Simulation summary

Task: estimate the rev-vdW-DF2//r2SCAN+rVV10 result for the etch step (*Ge)(*GeH)GeI2 + I(g) → (*Ge)GeI3 + *GeH• (I• breaking the Ge-Ge chain bond; once the site has reacted with 1 HI) on Ge(110), with one H on each top Ge atom (1.36 nm² cell) (remark: not checked against measurements; other bonds change too; without the halogen atom's spin-orbit coupling).
Answer: product energy with respect to the separated reactants -1.91 eV

Task: estimate the HISS result for a V_O filled by one H in amorphous In-Y-O, In:Y = 5:1 (E_F = E_C, with ½O2 and ½H2 as reference states) (remark: a learned potential made the glass; not checked against measurements).
Answer: standard deviation of the defect formation energy across sites (q = +1) 0.31 eV